Rb2UCl6 (P21/c)
functional: r²SCAN+U
net spin moment: 0.22 μB per atom

Y₂Pd₁₂Si₇ (P-3)
functional: DFT-r2SCAN
shear modulus G: 61.9 GPa
elastic modulus: 165 GPa
Poisson's ratio: 0.33
mass density: 8.39 g cm⁻³
modulus of hydrostatic compression: 163 GPa
universal elastic anisotropy index: 0.54

Cs₃Cu₂MnCl₈ (P2₁/m)
functional: r²SCAN+U+rVV10
DOS at the Fermi level: 0.31 per eV per atom

TiSnSe₄ (P2/m)
functional: r²SCAN+rVV10
ρλ along the worst axis: 89.7 ×10⁻¹⁶ Ω m²

RaBiBS₄ (C2/m)
functional: r²SCAN+rVV10
splitting of the top two valence bands: 0.11 eV

CaBi₂PdO₆ (R3)
functional: DFT-r2SCAN
electric field gradient (EFG) Vzz at calcium nuclei: 1.66 ×10²¹ V/m²
calcium electric field gradient (EFG) asymmetry parameter: 0.00
magnitude of CQ(Ca): 1.64 MHz
highest Ca NQR frequency: 0.350 MHz

C10H10Cu2O12 (P21/c)
functional: r²SCAN+rVV10
average electron effective mass: 13.00 m_0

Tl2Sn2S5 (C2/c)
functional: r²SCAN with spin–orbit coupling
spin-orbit-induced spin splitting in the valence band: 0.00 meV
spin-splitting parameter α of the valence band: 0.00 eV Å
CB spin splitting: 0.00 meV
spin-splitting coefficient α for conduction electrons: 0.00 eV Å

LiErSeS (R3m)
functional: r²SCAN shifted to the HSE06 gap
refractive index in the long-wavelength limit: 2.39
high-frequency dielectric constant: 5.70
real refractive index (589 nm): 2.52
birefringence in the long-wavelength limit: 0.103
birefringence at a wavelength of 589 nm: 0.135
Abbe number: 14

AgZnGa₅ (C2/c)
functional: DFT-r2SCAN
Fermi-level DOS projected onto Ag 4d orbitals (per eV per Ag atom): 0.063
Fermi-level DOS projected onto Zn 3d orbitals (per eV per Zn atom): 0.011
Fermi-level DOS projected onto Ga 4s orbitals (per eV per Ga atom): 0.094
Fermi-level DOS projected onto Ga 4p orbitals (per eV per Ga atom): 0.30

MgAg2Ga2 (R-3m)
functional: DFT-r2SCAN
electric field gradient (EFG) Vzz at magnesium nuclei: 0.07 ×10²¹ V/m²
magnesium electric field gradient (EFG) asymmetry parameter: 0.00
magnitude of CQ(Mg): 0.327 MHz
highest Mg NQR frequency: 0.098 MHz
electric field gradient (EFG) Vzz at silver nuclei: 2.66 ×10²¹ V/m²
silver electric field gradient (EFG) asymmetry parameter: 0.00

MgNi4Al8 (I4/mmm)
functional: DFT-r2SCAN
imaginary part of the dielectric constant due to interband transitions at 0.5 eV: 82
imaginary part of the dielectric constant due to interband transitions at 0.75 eV: 62
imaginary part of the dielectric constant due to interband transitions at 1 eV: 49
imaginary part of the dielectric constant due to interband transitions at 1.25 eV: 29
imaginary part of the dielectric constant due to interband transitions at 1.5 eV: 28
imaginary part of the dielectric constant due to interband transitions at 2 eV: 17

berthierite (FeSb₂S₄) (Pnma)
functional: DFT-r2SCAN
centroid of the occupied S 3p PDOS (E_VBM = 0): -3.41 eV

Na₃MnCl₆ (P2₁/c)
functional: r²SCAN+U
magnetic moment at the Mn site: 3.80 Bohr magnetons

Pb6O4(BO3)(NO3) (Pmmn)
functional: r²SCAN+rVV10
bandgap pressure coefficient αP: -161 meV/GPa
theoretical V(dE_g/dV): 5.87 eV
theoretical direct band gap deformation potential ∂Eg,dir/∂ln V: 5.90 eV
modulus of hydrostatic compression: 36.5 GPa

A-site-ordered perovskite PrCu₃Mn₄O₁₂
functional: r²SCAN+U
mean atomic volume: 9.8 A^3/atom

Hf₅Ru₆Ga (Immm)
functional: DFT-r2SCAN
reflectance trough wavelength: 460 nm
reflectance at the dip: 46 %

Sr₆RhRu₂O₁₂ (C2/m)
functional: DFT-r2SCAN
shear modulus G: 75.0 GPa
elastic modulus: 191 GPa
Poisson's ratio: 0.27
mass density: 5.90 g cm⁻³
modulus of hydrostatic compression: 140 GPa
universal elastic anisotropy index: 0.34

YbNiIn₄ (Cmcm)
functional: DFT-r2SCAN
ytterbium 5d occupation number per atom: 1.9
occupied Yb 5d band centre relative to EF: -3.19 eV
ytterbium 4f occupation number per atom: 13.8
occupied Yb 4f band centre relative to EF: -0.35 eV
nickel 3d occupation number per atom: 8.9
occupied Ni 3d band centre relative to EF: -1.79 eV

CuInHfTe3 (Cmcm)
functional: r²SCAN+rVV10 shifted to the HSE06 gap
theoretical absorption threshold measured from the band-gap energy: 0.04 eV
direct absorption edge (α = 10 μm⁻¹): 1.26 eV
direct absorption coefficient at 589 nm: 39 per μm
theoretical maximum power conversion efficiency of a 0.5 μm thick solar cell from direct absorption: 11.1 %

HfMnRh2 (Fm-3m)
functional: DFT-r2SCAN
net spin moment: 1.21 μB per atom

NaMnTiS₃ (P-1)
functional: DFT-r2SCAN
hull distance: 91 meV/atom
cohesion energy: 4.32 eV per atom
mass density: 3.11 g cm⁻³

Rh₃PdB₂ (C2/m)
functional: DFT-r2SCAN
minimum Rh–B interatomic distance: 2.05 Å
minimum Pd–B interatomic distance: 2.19 Å

LaPt₅Si₃ (Cmcm)
functional: DFT-r2SCAN
silicon 3p occupation number per atom: 2.8
occupied Si 3p band centre relative to EF: -4.67 eV

Ni9Al3C (P4/mmm)
functional: DFT-r2SCAN
unscreened plasma frequency: 2.15 eV
r.m.s. Fermi speed: 1.80 ×10⁵ m/s
product of resistivity and mean free path: 20.8 ×10⁻¹⁶ Ω m²
lowest Drude plasma frequency: 1.70 eV
plasma frequency along the direction where it is highest: 2.34 eV
product of bulk resistivity and mean free path (ρ0λ) along the optimal axis: 18.0 ×10⁻¹⁶ Ω m²

La₄Au₂N (I4/mmm)
functional: DFT-r2SCAN
mean atomic volume: 27.5 A^3/atom

KBa₂LaS₄ (P2/m)
functional: r²SCAN+rVV10
splitting of the top two valence bands: 0.01 eV

ScTaC2 (R-3m)
functional: DFT-r2SCAN
average partial charge on scandium by Bader partitioning: 1.73 e
average partial charge on tantalum by Bader partitioning: 2.11 e
average partial charge on carbon by Bader partitioning: -1.92 e

Mn₄Co₅Ga (P4/mmm)
functional: DFT-r2SCAN
stiffness matrix element C11: 294 GPa
stiffness matrix element C12: 140 GPa
stiffness matrix element C13: 139 GPa
stiffness matrix element C33: 294 GPa
stiffness matrix element C44: 139 GPa
stiffness matrix element C66: 147 GPa

RbNiVS3 (P21/m)
functional: DFT-r2SCAN
sulfur 3p occupation number per atom: 4.8
occupied S 3p band centre relative to EF: -3.37 eV

TlMn₃Br₈ (R-3m)
functional: r²SCAN+U+rVV10
unscreened plasma frequency: 1.32 eV
r.m.s. Fermi speed: 2.71 ×10⁵ m/s
product of resistivity and mean free path: 80.1 ×10⁻¹⁶ Ω m²
lowest Drude plasma frequency: 0.83 eV
plasma frequency along the direction where it is highest: 1.51 eV
product of bulk resistivity and mean free path (ρ0λ) along the optimal axis: 62.1 ×10⁻¹⁶ Ω m²

Sc5Mg2Rh2Au (P4/mbm)
functional: DFT-r2SCAN
stiffness matrix element C11: 103 GPa
stiffness matrix element C12: 65.3 GPa
stiffness matrix element C13: 73.2 GPa
stiffness matrix element C33: 128 GPa
stiffness matrix element C44: 44.5 GPa
stiffness matrix element C66: 26.6 GPa